Computed values

With r²SCAN, we obtain for Te diffusion along the Σ5 (310)[001] symmetric tilt grain boundary in fcc Ag (remark: this method missed its lab check) an energy of the substitutional Te above the most stable state of Te there of 0.00 eV, an energy of the pair of substitutional Te and a vacancy on Ag sites above the most stable state of Te there of 0.21 eV and an energy of the Te interstitial or interstitialcy above the most stable state of Te there of 0.24 eV. With r²SCAN, we obtain for wurtzite ZnO with Li on 25% of the cation sites and B on 25% of the cation sites (stress-free, one quasi-random Zn24Li12B12O48 cell) (remark: the same calculation in HSE06 missed its lab check) a calculated band gap (counting any defect levels) of 2.38 eV. With PBE0-D3(BJ)//ωB97X-D3(BJ), we obtain for gaseous HfCp(NMe2)2 (name: (cyclopentadienyl)bis(dimethylamido)hafnium) (remark: not checked against measurements; more diffuse functions might bind the anion more; the ion is at best metastable) an adiabatic electron affinity of 0.01 eV and an anion vertical detachment energy of 0.04 eV. Calculations on the gas-phase oxidative addition Rh(C2H4)(acac) + HCl → RhH(C2H4)(acac)Cl (acac: acetylacetonate) with PBE0-D3(BJ)//ωB97X-D3(BJ) (remark: the same calculation in ωB97M-V missed its lab check on transition metals' reaction enthalpies; a species has a lower, rearranged form) yield a reaction enthalpy at 298 K of -119.6 kJ/mol. Calculations on acid hydrolysis of the Zr–N bond by aqueous H₃O⁺ in the ZrF₃-NHZr(OH)₃ cluster model of an oxidized zirconium nitride surface (3 additional explicit water molecules, 1 M etchant, hydrolysis) with ωB97M-V/C-PCM//B3LYP-D4 (remark: this method missed its lab check; the change with temperature is unreliable; the metal has fewer neighbors than in many solids, so may react far more easily than its film; the metal may hold too few waters; ωB97M-V's barriers on metals are below measured ones; forms with a further bridge, which can be much lower, were left out) yield a log10 of the Eyring rate per bond in s⁻¹ (80 °C, 1 mol/L of etchant) of 4.6 and a log10 of the Eyring rate per bond in s⁻¹ (160 °C, 1 mol/L of etchant) of 6.1. With ωB97X-D3(BJ), we obtain for gaseous Ga(NH3) (name: amminegallium) a Ga-N distance of 2.450 Å. Calculations on a self-supporting film (orientation (100), thickness 0.66 nm) of cubic CoSi (space group P2₁3) (12 atomic layers, both surfaces ending in Co/Si, truncated 0.87 Å above the next Co/Si layer, ordered top-side H adsorbate layer, 5.2 × 10¹⁴ atoms/cm²) with RPBE on rescaled r2SCAN geometries yield a density of states at the Fermi level (per atom of the conductor) of 0.791 states/(eV atom). With one-shot HSE06 on r2SCAN+rVV10 orbitals and geometries, we obtain for free-standing rs-ZnO(110) (bulk space group Fm-3m, thickness of 16 cation layers) (before adsorption) (remark: this method missed its lab check; the k-mesh can miss a band edge) an ionisation energy (from the bulk band edge, mean of both faces) of 6.65 eV. With PBEsol ΔSCF on r2SCAN+rVV10 geometries, we obtain for a surface Cu atom (bonded to 9 Cu, and to C of the adsorbate; 0.1 Å above the adsorbate-free surface's top heavy atom; one of 3 alike) beside the adsorbed product of the step SiMe3* → SiMe2* + Me* (earlier: SiMe3(NMe2) dissociates at its bond to NMe2) on clean (111) surface of copper (θ = 1.14 nm⁻²) (remark: its lab check passed, but had no case like this; the product may have lower forms) a core-level Cu 2p3/2 binding energy (from the Fermi level, calibrated to one measured line) of 932.66 eV and a core-level Cu 2p3/2 binding-energy shift (relative to the substrate's own line) of -0.15 eV. With ωB97X-D3(BJ), we obtain for gaseous RuF(CO)2 (name: dicarbonylfluororuthenium) a Hirshfeld charge on the Ru atom of 0.48 e, a Hirshfeld charge on the F atom of -0.37 e, a least positive Hirshfeld charge on one carbonyl ligand of -0.07 e, a most positive Hirshfeld charge on one carbonyl ligand of -0.04 e, a Hirshfeld spin population on the Ru atom of 0.98 and a Hirshfeld spin population on the F atom of 0.01. Calculations on a Ga atom (neighbours O at 1.80, 1.83 and 1.90 Å; H at 1.68 Å; nearest metal Zn at 3.16 Å; 1.68 Å from the defect) at an O vacancy holding one H (charge 0; as H on metal; the missing O was bonded to 2 In, 1 Ga and 1 Zn; nearest metals Ga at 2.0 Å, In at 2.1 Å, In at 2.2 Å, Zn at 2.4 Å and In at 3.4 Å) in amorphous mixed oxide of indium, gallium and zinc in the atomic proportions 5:1:3 with r²SCAN (remark: a learned potential made the glass; this form is never the stable one in HSE06) yield a net s spin on the atom (in its PAW sphere) of 0.005 electrons, a net p spin on the atom (in its PAW sphere) of 0.013 electrons and a net d spin on the atom (in its PAW sphere) of 0.004 electrons. With r2SCAN with HSE06 band edges, we obtain for a Cl(Ge) center in α-Ge (remark: an unsure finite-size correction; spin-orbit coupling matters here, and is left out; a charge may not be stable; this method missed its lab check) a transition level above valence band (+1/0) of 0.25 eV and a transition level below conduction band (+1/0) of 0.51 eV. With HSE, we obtain for wurtzite Al0.75Sc0.25N with Ga on 16.7% of the cation sites (stress-free, one quasi-random Al28Sc12Ga8N48 cell) a static permittivity perpendicular to c (at fixed strain) of 9.15 and a static permittivity along c (at fixed strain) of 11.83. With r2SCAN+rVV10//rev-vdW-DF2, we obtain for the orthorhombic HfSi(100) surface (space group Pnma) (outer planes as cut: Si/Si/Hf/Hf at depths of 0.0/0.6/1.5/2.5 Å, axes: 6.9 × 3.8 × 5.2 Å) (remark: not checked against measurements) a surface energy (at mid-range chemical potentials) of 2.39 J/m2. Calculations on the reaction CH3CHNHCH3* → CH3CNHCH3* + H* on Ru(0001) with rev-vdW-DF2 (remark: not checked against measurements) yield a reaction energy (each species adsorbed separately) of -0.29 eV. With ωB97M-V/SMD//B3LYP-D4, we obtain for the first transition state in the aqueous cleavage of the Si-N bond of Si(OSiH3)(NH2)2-NHSiH3 (a cluster model of silicon oxynitride) by acid hydrolysis with H3O⁺ (3 further explicit waters, etchant at 1 mol/L, associative path; at this point: Si-O forms) a Si-N Wiberg bond order (bond to the leaving group) of 0.80, an intrinsic atomic orbital charge on the central Si of 1.79 e, an intrinsic atomic orbital charge on the leaving N of -1.19 e and a Si-O Wiberg bond order (forming bond) of 0.17. With r²SCAN, we obtain for Ge on Si's site next to interstitial H in 4H-SiC (space group P63mc) (4H polytype, charge +1, Cs symmetry, local vibrational mode: the 2nd highest of 2, a bend or wag of H across its bond to C) a share of the mode's kinetic energy (on the defect's H) of 0.77, a share of the mode's kinetic energy (on a Si 1.78 Å from the defect's H) of 0.10, a share of the mode's kinetic energy (on a C 1.11 Å from the defect's H) of 0.04 and an angle of the motion from the c axis (for the defect's H) of 30 degrees. With ωB97M-V//ωB97X-D3(BJ), we obtain for gaseous IrI4 (name: iridium tetraiodide) (remark: not checked against measurements; a ground state's spin is unsure) an adiabatic electron affinity of 4.15 eV. Calculations on a free-standing (111) slab of polar orthorhombic (Pca21) ZrO₂ with 4 cation layers (polar axis along c, 4 H₂O adsorbed on each surface and 1 H⁺ transferred from the positive to the negative surface per 46 Å² cell) with r2SCAN+rVV10 (remark: the same calculation in HSE06 missed its lab check; some molecules are loosely bound and turn easily; sensitive to the arrangement of H; the k-mesh can miss a band edge) yield an ionisation energy (from the bulk band edge, polarization's positive face) of 6.28 eV and an ionisation energy (from the bulk band edge, polarization's negative face) of 5.48 eV. With r2SCAN+rVV10//rev-vdW-DF2, we obtain for the reaction NH₂* + O* → NH* + OH* on the N/Ti-terminated TiN(100) surface (remark: the same calculation in rev-vdW-DF2 missed its lab check) an activation barrier from the separately adsorbed reactants of 0.67 eV. Calculations on the N–Hf pair (neutral atoms, isolated) (lowest-energy electronic solution found, vs. two non-interacting atoms) with scalar-relativistic Hartree-Fock (remark: not checked against measurements) yield an interaction energy (0.5 Å apart) of 753.5 eV, an interaction energy (0.6 Å apart) of 416.7 eV and an interaction energy (0.7 Å apart) of 235.6 eV. Calculations on Ti(CH₃)₂* dissociation into Ti(CH₂)(CH₃)* and H* on the Si-terminated C49-TiSi₂(021) surface (a < c < b) with optB88-vdW//rev-vdW-DF2 (remark: the same calculation in rev-vdW-DF2 missed its lab check; a bond is so stretched that an adsorbate may be little more than its pieces; the barrier may be far too high, as the path may not begin at the reactant's lowest pose) yield an activation barrier from the adsorbed reactant of 0.73 eV. Calculations on the gas-phase reaction BMe2(OSiH3) → BMe2 + OSiH3 with ωB97M(2)//PBE0-D3(BJ) (remark: not checked against measurements) yield a bond dissociation enthalpy at 298 K of 629.2 kJ/mol. Calculations on the gas-phase dissociative ionization e⁻ + CrO(OH) → Cr(OH) + O⁺ + 2 e⁻ with CCSD(T)//ωB97X-D3(BJ) (remark: not checked against measurements; a large triples correction) yield a thermochemical threshold energy at 0 K of 19.15 eV. With r2SCAN with semicore states, we obtain for an O atom (bonded to 1 In and 2 Ga at 1.88 to 2.04 Å) in amorphous mixed oxide of indium, gallium and zinc in the atomic proportions 1:2:1 (pristine structure from quench run 4) (remark: such values missed their lab check; a learned potential made the glass) a quadrupole coupling C_Q of ¹⁷O of 3.62 MHz. Calculations on the reaction Ti-O + HF → Ti-F + H-O of one molecule with one Ti-O bond in TiO₂ in the amorphous state (a single typical 1.92 Å bond between the attacked Ti (bound to 6 O) and the leaving O (bound to 3 Ti, angles to the bond 97° and 155°)) with r2SCAN+rVV10 (remark: this method missed its lab check on reaction energies; a learned potential made the glass; the search is unsure in glasses with a metal; the molecule splits at another bond first; the attacked bond doesn't fully break) yield a reaction energy (from the free gas and the empty glass, negative if favourable) of -0.26 eV. Calculations on HI on β-Mo₂N(001) with both Mo and N atoms in the terminating layer with rev-vdW-DF2 yield a shortest bond from adsorbate I to surface Mo of 2.92 Å and a I-H bond length within the adsorbate of 1.77 Å. Calculations on the Σ29 (423)[11-2] symmetric tilt grain boundary in L12 Al3Sc with RPBE (remark: not checked against measurements) yield a grain boundary energy of 0.880 J/m². Calculations on the gas-phase dissociative electron attachment e⁻ + IrCp(CO) → IrCp⁻ + CO with ωB97M-V//ωB97X-D3(BJ) (remark: not checked against measurements; a ground state's spin is unsure) yield a thermochemical threshold energy at 0 K of 1.67 eV. Calculations on CHCCHCCH* → CHCCH* + CHC* on Si-terminated PtSi(011) (b < a < c) with harmonic transition-state theory on r2SCAN+rVV10//rev-vdW-DF2 (remark: the same calculation in rev-vdW-DF2 missed its lab check on barriers; a much lower path may exist) yield a log10 of the forward rate constant in s⁻¹ (200 °C) of -10.5, a log10 of the forward rate constant in s⁻¹ (300 °C) of -6.3, a log10 of the forward rate constant in s⁻¹ (400 °C) of -3.3 and a log10 of the backward rate constant in s⁻¹ (300 °C, per site at unit coverages) of -4.2. Calculations on one Br atom on free-standing monolayer h-BN with a four-atom hole (one N and its three neighbours) whose 6 rim atoms are replaced by O with RPBE-D3(0) on r2SCAN+rVV10 geometries (remark: r2SCAN+rVV10 missed the one such barrier measured; the atom probably desorbs more easily than it passes; partly strain, at r2SCAN+rVV10's lattice constant) yield a barrier to pass through the sheet from where it lands of 1.96 eV. Calculations on the vapor-phase conversion of BBr₃ and AlH₃ into BHBr₂ and AlH₂Br by exchange of ligands with PBE0-D3(BJ)//ωB97X-D3(BJ) (remark: not checked against measurements) yield a reaction enthalpy at 298 K of -97.7 kJ/mol.